DFT results

| Formula | Symmetry | Theory | Remark | Enthalpy of formation [eV/atom] |
|---|---|---|---|---|
| SrCaY4O8 | F-43m | MACE-MPA-0 (machine-learned potential) | - | -3.49 |
| In5AlAs4Sb2 | P3m1 | r²SCAN+SOC | - | -0.33 |
| ZnGa2SSe3 | P1 | DFT-r2SCAN | - | -0.80 |
| silver orthotellurate | R-3 | SevenNet-0 (machine-learned potential) | doubtful: it relaxed to a cell whose proportions differ from the given one's by over 8% | -0.42 |
| indium tin gallium fluoride InSnGaF6 | P3 | rev-vdW-DF2 | - | -2.38 |
| CsMg3ZnBiAs2 | Pmm2 | DFT-r2SCAN | - | -0.58 |
| strontium indium oxide Sr3In2O6 | I4/mmm | DFT-HSE06 | - | -2.25 |
| lanthanum aluminum oxide La6Al2O | Fm-3m | DFT (LDA) | doubtful: it includes the strain energy of another functional's geometry | -0.76 |